First-principles data

Ge₂O₈SiZr [No. 65] by rigid-ion Morse (force field) => energy relative to the Cmm2 order 1.917 meV/atom
In2Al2P3Sb [Cmm2], P2 order by rev-vdW-DF2 => energy relative to the Cmm2 order 0.003 meV/atom
CN₃Nb₄ [No. 8] by PBE+rVV10L (remark: doubtful: it includes the strain energy of another functional's geometry) => energy relative to the Cmm2 order -0.981 meV/atom
CdS₂Te₂Zn₃ [No. 35], P2 order by PBE+D3(BJ) => energy relative to the Cmm2 order 0.000 meV/atom